DFT (r2SCAN) gives cubic In₃AlBi₄ [P4̄3m] a density ρ of 6.80 g/cm3, a decomposition energy (negative if stable) of 6 meV/atom, an E_coh of 2.55 eV atom⁻¹ and a density of states at the Fermi level of 0.01 per eV per atom.
r2SCAN+rVV10 predicts that NdScTe3 [Cmcm] has a density ρ of 6.25 g/cm3 and a decomposition energy (negative if stable) of -6 meV/atom.
r2SCAN+U predicts that NiC2O4 [P21/c] has a density ρ of 3.54 g/cm3 and a decomposition energy (negative if stable) of 88 meV/atom.
DFT (r2SCAN) gives cubic HfTaTc₂ [Fm3̄m] a density ρ of 13.98 g/cm3, a decomposition energy (negative if stable) of 6 meV/atom, an E_coh of 7.27 eV atom⁻¹ and a density of states at the Fermi level of 0.78 per eV per atom.
r2SCAN+rVV10 predicts that orthorhombic TaW₂ [Fmmm] has a density ρ of 18.58 g/cm3, a decomposition energy (negative if stable) of 50 meV/atom, an E_coh of 8.45 eV atom⁻¹ and a density of states at the Fermi level of 0.41 per eV per atom.
r2SCAN+rVV10 predicts that chalcopyrite TlCuSe₂ has a density ρ of 7.00 g/cm3, a decomposition energy (negative if stable) of 10 meV/atom, an E_coh of 3.25 eV atom⁻¹ and a density of states at the Fermi level of 0.02 per eV per atom. In the lab, it shows a density of 7.11 g/cm³ (chalcopyrite, L.T.).
DFT (r2SCAN) gives tetragonal Mg₂MnF₆ [P4₂/mnm] a density ρ of 3.47 g/cm3, a decomposition energy (negative if stable) of 8 meV/atom and an E_coh of 4.84 eV atom⁻¹.
DFT (r2SCAN) predicts that Fe6Co [R-3m] has a density ρ of 8.10 g/cm3, a decomposition energy (negative if stable) of 8 meV/atom, an E_coh of 4.74 eV atom⁻¹ and a density of states at the Fermi level of 0.60 per eV per atom.
DFT (r2SCAN) gives hexagonal BaGdPd₂P₂ [P6₃/mmc] a density ρ of 7.23 g/cm3, a decomposition energy (negative if stable) of 3 meV/atom, an E_coh of 4.73 eV atom⁻¹ and a density of states at the Fermi level of 0.26 per eV per atom.
DFT (r2SCAN) predicts that monoclinic Ta₈InC₄ [C2/m] has a density ρ of 14.35 g/cm3, a decomposition energy (negative if stable) of 99 meV/atom, an E_coh of 7.97 eV atom⁻¹ and a density of states at the Fermi level of 0.42 per eV per atom.
r2SCAN+rVV10 gives tetragonal AgHg₂InTe₄ [I4̄2m] a density ρ of 6.89 g/cm3, a decomposition energy (negative if stable) of 0 meV/atom and an E_coh of 2.39 eV atom⁻¹.
DFT (r2SCAN) gives orthorhombic Sc₃RuB₇ [Cmcm] a density ρ of 4.63 g/cm3, a decomposition energy (negative if stable) of 23 meV/atom, an E_coh of 6.43 eV atom⁻¹ and a density of states at the Fermi level of 0.28 per eV per atom.
DFT (r2SCAN) gives Hf3IrN [Cmcm] a density ρ of 15.16 g/cm3, a decomposition energy (negative if stable) of -9 meV/atom, an E_coh of 7.56 eV atom⁻¹ and a density of states at the Fermi level of 0.37 per eV per atom.
DFT (r2SCAN) gives Mg4CdSe5 [Cmc21] a density ρ of 3.75 g/cm3, a decomposition energy (negative if stable) of 1 meV/atom and an E_coh of 3.39 eV atom⁻¹.
DFT (r2SCAN) predicts that monoclinic AuIrSe₄ [P2/m] has a density ρ of 8.82 g/cm3, a decomposition energy (negative if stable) of -41 meV/atom and an E_coh of 3.74 eV atom⁻¹.
DFT (r2SCAN) gives tetragonal Fe₄Ni₅Zn [P4/mmm] a density ρ of 8.59 g/cm3, a decomposition energy (negative if stable) of 13 meV/atom, an E_coh of 4.46 eV atom⁻¹ and a density of states at the Fermi level of 0.57 per eV per atom.